DFT results

hybrid DFT (HSE06) run on O vacancy near the amorphous La₂O₃/amorphous HfO₂ interface, 0.5 Å into the amorphous HfO2 from interface 1, total charge +1, reaction: H in the O vacancy → the vacancy + H on a nearby anion (remark: one path at one site in one model; a doubtful saddle; no saddle lies above both ends; not checked against measurements) finished: E_a,fwd = 2.65 eV, reverse activation energy = 0.00 eV
hybrid DFT (HSE06) run on a Ge vacancy near the interface of SiO2 on Si0.5Ge0.5(001) strained to Si, 4.9 Å into the Si0.5Ge0.5 from interface 1, at a site bonded to 2 Ge + 2 Si (remark: one site in one model; the defect moves or rebonds away from this site; its rebonding leaves an atom further out short of a bond; not converged with the cell's size; this method missed its lab check; includes rebonding) finished: vertical charge transition level above the Si₀.₅Ge₀.₅ VBM (charge -1 → -2) = 0.74 eV, mass-weighted structural difference between the equilibrium geometries in charge states -1 and -2 = 15.1 amu^½ Å